{"formula": "monoclinic La-Ir-Ga compound La3Ir4Ga2", "sg": "C2/m", "xc": "r²SCAN", "Ga 4s orbital occupancy per atom": 1.2, "centroid of the occupied Ga 4s PDOS (EF = 0) [eV]": -7.17, "Ga 4p orbital occupancy per atom": 2.1, "centroid of the occupied Ga 4p PDOS (EF = 0) [eV]": -3.27}
{"formula": "cubic Ba2TbReO6 (barium terbium rhenium oxide)", "sg": "Fm-3m", "xc": "r²SCAN", "Ba 5p orbital occupancy per atom": 5.9, "centroid of the occupied Ba 5p PDOS (EF = 0) [eV]": -13.28, "Tb 5d orbital occupancy per atom": 1.4, "centroid of the occupied Tb 5d PDOS (EF = 0) [eV]": -4.75, "Re 5d orbital occupancy per atom": 4.3, "centroid of the occupied Re 5d PDOS (EF = 0) [eV]": -5.01}